## Pt1 Si1 Sr1 [No. 198], (520) face
r2SCAN+rVV10 results
surface energy: 1.37 J/m2

## Pd2 Y3 [No. 148], (21$\bar{3}$1) face
r2SCAN+rVV10 results
surface energy: 1.25 J/m2

## O4 Ru1 Sr1 [No. 88], (112) face
DFT (r2SCAN) results
surface energy: 0.55 J/m2

## Sr3PuN4 [Fmm2], (101) surface
DFT (r2SCAN) results
surface energy: 0.64 J/m2

## K2 Ni1 O2 [No. 139], (110) face
r2SCAN+U results
surface energy: 0.24 J/m2

## Cd4 S1 Se3 [No. 31], (010) face
r2SCAN+rVV10 results
surface energy: 0.45 J/m2

## rubidium hexaboride (RbB$_{6}$) [No. 221], (111) face
DFT (r2SCAN) results
surface energy: 1.30 J/m2

## Se4 Sn3 Sr1 [No. 65], (221) face
DFT (r2SCAN) results
surface energy: 0.24 J/m2